[DD-PBE0 on HSE06 geometries] cubic Y2O3 in Ia-3, Ge on Y's site next to Hf on Y's site, charge -1, spin 1/2, on the Y site with 6 O at a mean 2.28 Å and the Y site with 6 O at a mean 2.28 Å, about C1 symmetry, nucleus: O with 3 Y at 2.18 to 2.24 Å, 2.95 Å from the atom with the most spin: ¹⁷O hyperfine coupling (A_xx + A_yy + A_zz)/3 = -9.95 MHz, uniaxial hyperfine constant b of the oxygen-17 nucleus (A∥ = a + 2b) = -2.75 MHz, ¹⁷O C_Q = -0.95 MHz, atomic spin population (Voronoi partitioning) = 0.023 electrons
[r2SCAN on HSE06 geometries] alpha-Al2O3 in R-3c, Ga–Mg defect pair (Ga_Al–Mg_Al), charge 0, spin 1/2, about C1 symmetry, nucleus: O with 4 Al at 1.88 to 2.03 Å, 2.48 Å from the atom with the most spin (remark: in a test radical the isotropic part was over 25% off the all-electron value): ¹⁷O hyperfine coupling (A_xx + A_yy + A_zz)/3 = -25.4 MHz, uniaxial hyperfine constant b of the oxygen-17 nucleus (A∥ = a + 2b) = -27.7 MHz
[PBEsol on HSE06 geometries] monoclinic ZrO2 in P21/c, Ge–Ti defect pair (Ge_Zr–Ti_Zr), charge +1, spin 1/2, about C1 symmetry, nucleus: O with 3 Zr at 2.06 to 2.16 Å, 2.78 Å from the atom with the most spin (remark: a lower, rearranged state exists): ¹⁷O hyperfine coupling (A_xx + A_yy + A_zz)/3 = -3.45 MHz, uniaxial hyperfine constant b of the oxygen-17 nucleus (A∥ = a + 2b) = -6.48 MHz, ¹⁷O C_Q = -0.56 MHz, atomic spin population (Voronoi partitioning) = 0.041 electrons
[r2SCAN on HSE06 geometries] monoclinic HfO2, Y–Li defect pair (Y_Hf–Li_i), charge +1, spin 1/2, about C1 symmetry, nucleus: O with 2 Hf at 2.10 to 2.23 Å and 1 Y at 2.28 Å, with the most spin (remark: a lower, rearranged state exists; in a test radical the isotropic part was over 25% off the all-electron value): ¹⁷O hyperfine coupling (A_xx + A_yy + A_zz)/3 = -75.1 MHz, uniaxial hyperfine constant b of the oxygen-17 nucleus (A∥ = a + 2b) = -97.1 MHz
[DD-PBE0 on HSE06 geometries] beta-Ga2O3 in C2/m, Ca on Ga's site next to Ti on Ga's site, charge +1, spin 1/2, on the Ga site with 6 O at a mean 2.00 Å and the Ga site with 6 O at a mean 2.00 Å, about C1 symmetry, nucleus: O with 3 Ga at 1.84 to 1.97 Å, 2.79 Å from the atom with the most spin: ¹⁷O hyperfine coupling (A_xx + A_yy + A_zz)/3 = -13.1 MHz, uniaxial hyperfine constant b of the oxygen-17 nucleus (A∥ = a + 2b) = -10.2 MHz, ¹⁷O C_Q = 4.30 MHz, atomic spin population (Voronoi partitioning) = 0.056 electrons
[PBEsol on HSE06 geometries] rutile GeO2, Si–vacancy defect pair (Si_Ge–V_Ge), charge -2, spin 1, about C1 symmetry, nucleus: O with 2 Ge at 1.77 to 1.78 Å, 2.91 Å from the atom with the most spin: ¹⁷O hyperfine coupling (A_xx + A_yy + A_zz)/3 = -3.83 MHz, uniaxial hyperfine constant b of the oxygen-17 nucleus (A∥ = a + 2b) = -5.32 MHz, atomic spin population (Voronoi partitioning) = 0.072 electrons
[PBEsol on HSE06 geometries] HfSiO4 in I41/amd, F–vacancy defect pair (F_O–V_Hf), charge 0, spin 1/2, about C1 symmetry, nucleus: O with 1 Si at 1.61 Å and 2 Hf at 2.13 to 2.27 Å, 2.73 Å from the atom with the most spin (remark: this charge is never the stable one): ¹⁷O hyperfine coupling (A_xx + A_yy + A_zz)/3 = -0.27 MHz, uniaxial hyperfine constant b of the oxygen-17 nucleus (A∥ = a + 2b) = -5.71 MHz, atomic spin population (Voronoi partitioning) = 0.034 electrons
[r2SCAN on HSE06 geometries] low quartz (SiO2), Al–Na defect pair (Al_Si–Na_i), charge -1, spin 1/2, about C1 symmetry, nucleus: O with 2 Si at 1.60 to 1.61 Å, 3.83 Å from the atom with the most spin (remark: this charge is never the stable one; in a test radical the isotropic part was over 25% off the all-electron value): ¹⁷O hyperfine coupling (A_xx + A_yy + A_zz)/3 = -15.0 MHz, uniaxial hyperfine constant b of the oxygen-17 nucleus (A∥ = a + 2b) = -1.02 MHz
[DFT-HSE06] rutile SnO2, Mn dopant on a Sn site (Mn_Sn), charge -1, spin 2, about C2h symmetry, nucleus: O with 2 Sn at 2.00 to 2.01 Å and 1 Mn at 2.12 Å, 2.12 Å from the atom with the most spin, mean of 2 alike: ¹⁷O hyperfine coupling (A_xx + A_yy + A_zz)/3 = -13.1 MHz, uniaxial hyperfine constant b of the oxygen-17 nucleus (A∥ = a + 2b) = -1.58 MHz, ¹⁷O C_Q = 5.79 MHz, EFG asymmetry (V_xx − V_yy)/V_zz = 0.78, atomic spin population (Voronoi partitioning) = 0.055 electrons, PAW-sphere s spin population of the atom = 0.006 electrons
[r2SCAN on HSE06 geometries] ordered Hf0.5Zr0.5O2 in Pc, La–vacancy defect pair (La_Hf–V_O), polar orthorhombic phase, Hf and Zr in alternate (001) planes, charge 0, spin 1/2, on the O site with 2 Hf and 1 Zr at a mean 2.11 Å, about C1 symmetry, nucleus: O with 2 Hf at 2.08 to 2.33 Å and 2 Zr at 2.17 to 2.23 Å, 2.23 Å from the atom with the most spin (remark: in a test radical the isotropic part was over 25% off the all-electron value): ¹⁷O hyperfine coupling (A_xx + A_yy + A_zz)/3 = -17.2 MHz, uniaxial hyperfine constant b of the oxygen-17 nucleus (A∥ = a + 2b) = -5.16 MHz
[r2SCAN on HSE06 geometries] hexagonal La2O3, F–vacancy defect pair (F_O–V_O), charge -2, spin 3/2, on the O site with 6 La at a mean 2.73 Å and the O site with 4 La at a mean 2.39 Å, about Cs symmetry, nucleus: O with 4 La at 2.35 to 2.46 Å, 5.98 Å from the atom with the most spin (remark: the ground state is unsure; in a test radical the isotropic part was over 25% off the all-electron value): ¹⁷O hyperfine coupling (A_xx + A_yy + A_zz)/3 = -2.52 MHz, uniaxial hyperfine constant b of the oxygen-17 nucleus (A∥ = a + 2b) = -0.23 MHz
[DD-PBE0 on HSE06 geometries] rutile (TiO2), Cr dopant on a Ti site (Cr_Ti), charge +1, spin 1/2, about C1 symmetry, nucleus: O with 1 Cr at 1.91 Å and 2 Ti at 1.96 to 1.99 Å, 1.91 Å from the atom with the most spin: ¹⁷O hyperfine coupling (A_xx + A_yy + A_zz)/3 = 2.98 MHz, uniaxial hyperfine constant b of the oxygen-17 nucleus (A∥ = a + 2b) = -5.18 MHz, ¹⁷O C_Q = -2.98 MHz, atomic spin population (Voronoi partitioning) = 0.002 electrons
[DFT-HSE06] MgO in Fm-3m, B–F defect pair (B_Mg–F_O), charge -1, spin 1/2, about Cs symmetry, nucleus: O with 1 B at 1.41 Å and 5 Mg at 2.01 to 2.42 Å, 1.41 Å from the atom with the most spin: ¹⁷O hyperfine coupling (A_xx + A_yy + A_zz)/3 = -13.3 MHz, uniaxial hyperfine constant b of the oxygen-17 nucleus (A∥ = a + 2b) = -15.1 MHz, ¹⁷O C_Q = 3.24 MHz, EFG asymmetry (V_xx − V_yy)/V_zz = 0.23, atomic spin population (Voronoi partitioning) = 0.085 electrons, PAW-sphere s spin population of the atom = 0.002 electrons
[r2SCAN on HSE06 geometries] wurtzite ZnO in P63mc, Re on Zn's site, charge +2, spin 3/2, about Cs symmetry, nucleus: O with 3 Zn at 2.03 to 2.07 Å and 1 Re at 2.04 Å, 2.04 Å from the atom with the most spin (remark: in a test radical the isotropic part was over 25% off the all-electron value): ¹⁷O hyperfine coupling (A_xx + A_yy + A_zz)/3 = -7.30 MHz, uniaxial hyperfine constant b of the oxygen-17 nucleus (A∥ = a + 2b) = 3.10 MHz